## AuCuS (space group #63)
HSE06 results
calculated lowest direct bandgap: 1.425 eV

## Cd$_{5}$Hg$_{3}$S$_{5}$Se$_{3}$ (space group #156)
LDA results
remark: doubtful: it includes the strain energy of another functional's geometry
formation energy per atom: -0.5 eV atom⁻¹

## AuClIRb (space group #160)
WC results
formation energy per atom: -0.9 eV atom⁻¹

## In$_{2}$N$_{4}$ScY (space group #12)
r2SCAN+rVV10 results
formation energy per atom: -1.1 eV atom⁻¹